First-principles data

r²SCAN+SOC predicts that the (010) surface of NbMo5 (space group C2/m) (8.9 Å film) has a work function of 4.56 eV.

WC gives a thin film exposing the (101) face of Ag<sub>2</sub>In (t<sub>film</sub> ≈ 8 Å, surface ∥ parent {610}_cubic, outermost In → Sn) a work function of 4.29 eV.

HSE06 hybrid DFT gives a thin film exposing the (11-20) face of LaAuCu<sub>2</sub> (approximately 9 Å thick, indexed in the ordered unit cell, with Ag on the outermost Au sites) (remark: doubtful: this k-mesh is coarse for a metal) a work function of 3.56 eV.

DFT (PBEsol) gives a (11-20)-oriented surface of rhombohedral RuCo<sub>5</sub>Ni (space group R3m, no. 160) (3.8 Å thick film) a work function of 4.51 eV.

DFT-LDA predicts that a thin film exposing the (11-20) face of TiAuAl (roughly 9 Å in thickness, outermost Al sites occupied by Ga) has a work function of 4.89 eV.

r2SCAN meta-GGA predicts that a (010)-oriented surface of monoclinic CuIn<sub>2</sub>Sn<sub>2</sub> (space group C2/c, no. 15) (11.5 Å thick film) has a work function of 4.02 eV.

DFT (PBEsol) gives a (10-10)-oriented surface of trigonal Ti<sub>2</sub>Rh<sub>3</sub>Cu (space group P-3m1, no. 164) (3.7 Å thick film) a work function of 4.36 eV.

DFT (PBEsol) gives a thin film exposing the (0001) face of Ni<sub>2</sub>Sn<sub>3</sub> (roughly 12 Å in thickness, outermost Sn sites occupied by Ge) a work function of 4.62 eV.

DFT-LDA predicts that a thin film exposing the (110) face of WRh<sub>8</sub> (t<sub>film</sub> ≈ 11 Å, surface ∥ parent {100}_cubic, outermost Rh → Co) has a work function of 4.82 eV.

DFT-LDA predicts that a thin film exposing the (001) face of HfCrP (thickness ≈ 8 Å) has a work function of 4.28 eV.

HISS gives a (11-20)-oriented surface of hexagonal RuCoNi<sub>2</sub> (space group P-6m2, no. 187) (3.8 Å thick film) (remark: doubtful: the run may have ended in a false, metastable or unconverged electronic or spin state) a work function of 4.15 eV.

rev-vdW-DF2 predicts that the (100) surface of Pt3Au2Cu4 (space group C2/m) (8.0 Å film) has a work function of 5.21 eV.